DFT results

## TiPdSi2 (space group P21/m), (001) surface, 13.7 Å film
DFT-PBE results
E_vac − E_F: 4.88 eV

## strontium hafnium tantalum oxide (Sr₃Hf₂TaO₉) (space group P4/mmm)
DFT-r2SCAN results
cell parameter a: 4.080 angstrom
lattice constant c: 12.27 angstrom

## zirconium oxide (ZrO₂), (100) film, ≈8 Å thick, O → Se substitution at the outermost O sites
HSE06@PBE results
remark: doubtful: the cells may differ in a second way, such as a distortion that only some of them made, so their differences needn't come from the stated change
theoretical direct band gap: 3.345 eV

## FeB-type titanium monosilicide, (100) slab, 16.3 Å thin film
DFT-PBE results
mean nearest-neighbor separation: 2.472 angstrom
film thickness (nucleus to nucleus): 14.69 angstrom
shortest interatomic distance: 2.381 angstrom

## thallous chloride (TlCl) (space group Fm-3m), neutral Cl self-interstitial, 32-atom supercell, Cl-rich conditions
DFT-PBE results
formation energy E_f: 0.82 eV

## Ge7C (space group P-3m1)
GFN1-xTB (tight binding) results
density of states within about 0.4 eV of the Fermi energy: 0.154 states/eV per atom

## PdNi3Ge2Si2 (space group Pm), neutral Si vacancy (6-fold site), 32-atom cell
DFT-PBEsol results
density of states within about 0.4 eV of the Fermi energy: 0.317 states/eV per atom

## SnSb₂Te₄ (space group R-3m), sheet, 1L
HSE03 results
theoretical bandgap: 0.77 eV

## Tl-In compound TlIn (space group Imma), (110) slab, 8.4 Å thin film
DFT-PBE results
E_surf: 0.26 J m⁻²

## titanium nickel germanide (TiNiGe₂) (space group Pmn2₁)
DFT (LDA) results
density of states within about 0.2 eV of the Fermi energy: 0.470 states/eV per atom

## ordered Mg₀.₇₅Zn₀.₂₅O (space group P4/mmm), (110) slab, 4.3 Å thin film
PBE+D3(BJ) results
remark: doubtful: it includes the strain energy of another functional's geometry
E_surf: 1.37 J m⁻²

## ordered CuGa₀.₅In₀.₅O₂ (space group P-3m1), (11-20) slab, 4.7 Å thin film
DFT-PBEsol results
ionization energy: 4.68 eV

## Ta3Nb3As2P4 (space group Cm)
DFT-PBE results
cell parameter a: 12.02 angstrom
lattice constant b: 3.363 angstrom
lattice constant c: 10.21 angstrom
β (conventional cell): 106.5 °

## ordered NiGe₀.₅Si₀.₅ (space group Pmm2), (110) slab, 6.8 Å thin film
DFT-PBEsol results
E_surf: 1.03 J m⁻²

## perovskite sodium trifluorozincate, (001) slab, 8.1 Å thin film
CHGNet 0.3.0+D3(BJ) (machine-learned potential) results
E_surf: 0.63 J m⁻²

## thorium orthosilicate (ThSiO₄) (space group I4₁/amd), (110) slab, 5.0 Å thin film
DFT-HSE06 results
theoretical bandgap: 5.35 eV

## Ge₃Si₂C (space group P3m1), Sb atom occupying a Si lattice site (next to 4 Ge), 1 out of 8
rSCAN results
density of states within about 0.4 eV of the Fermi energy: 0.127 states/eV per atom

## indium gallium telluride (InGaTe₅) (space group I-4), (100) slab, 11.9 Å thin film
PET-MAD-S 1.6 (machine-learned potential) results
E_surf: 0.20 J m⁻²

## ordered AlP₀.₂As₀.₆Sb₀.₂ (space group Imm2)
DFT-r2SCAN results
theoretical largest gap near E_F: 1.434 eV
theoretical HOMO-LUMO gap: 1.434 eV

## Mg₇Ge₇C₂N₁₂ (space group P-1), close dopant pair
DFT-PBEsol results
energy of the pair relative to the two isolated defects: -0.752 eV

## alpha-quartz germanium oxide, (0001) slab, 5.8 Å thin film
rev-vdW-DF2 results
ionization energy: 8.33 eV

## Ca-Mn-Sn compound CaMnSn (space group P4/nmm), (100) slab, 6.7 Å thin film
DFT-r2SCAN results
remark: not the ground state; doubtful: it includes the strain energy of another functional's geometry
E_surf: 0.97 J m⁻²

## HfSSe (space group Cm)
r²SCAN+D3(BJ) results
mean interlayer spacing ⟨d⟩: 6.069 angstrom

## PtAu (space group P-6m2), (11-20) surface, 9.7 Å film
DFT-PBEsol results
E_vac − E_F: 5.25 eV